formula	space group	case	functional	remark	result
RhLaGe(001)	C2/m	film 5.2 angstroms in thickness	DFT-r2SCAN	-	mean nearest-neighbour distance 2.481 Å; film thickness measured between the outermost atomic centers 3.106 Å; closest atom–atom distance 2.455 Å
CmCl3(0001)	P63/m	film 4.1 angstroms in thickness	DFT-PBEsol	-	mean nearest-neighbour distance 2.706 Å; film thickness measured between the outermost atomic centers 3.046 Å; closest atom–atom distance 2.706 Å
ReCoSr2O6(010)	P21/c	film 11.0 angstroms in thickness	DFT-r2SCAN	not the ground state; doubtful	mean nearest-neighbour distance 1.986 Å; film thickness measured between the outermost atomic centers 10.56 Å; closest atom–atom distance 1.745 Å
Ni5Co(100)	Cmmm	film 10.4 angstroms in thickness	DFT-r2SCAN	-	mean nearest-neighbour distance 2.416 Å; film thickness measured between the outermost atomic centers 8.735 Å; closest atom–atom distance 2.362 Å
Ir2TiCaGe(100)	I-4m2	film 8.1 angstroms in thickness	DFT-r2SCAN	-	mean nearest-neighbour distance 2.566 Å; film thickness measured between the outermost atomic centers 6.030 Å; closest atom–atom distance 2.412 Å
Al2Si2P3Br3	P31m	2D sheet, 1-layer slab	r2SCAN+D3(BJ)	-	mean nearest-neighbour distance 2.233 Å; thickness excluding van der Waals radii 3.911 Å; unit-cell parameter a 6.522 Å
Ga3RuCa2(10-10)	P63/mmc	film 14.2 angstroms in thickness	DFT-r2SCAN	-	mean nearest-neighbour distance 2.760 Å; film thickness measured between the outermost atomic centers 12.72 Å; closest atom–atom distance 2.577 Å
GaRu2Sc3(110)	P4/mmm	film 9.1 angstroms in thickness	DFT-r2SCAN	-	mean nearest-neighbour distance 2.725 Å; film thickness measured between the outermost atomic centers 7.022 Å; closest atom–atom distance 2.625 Å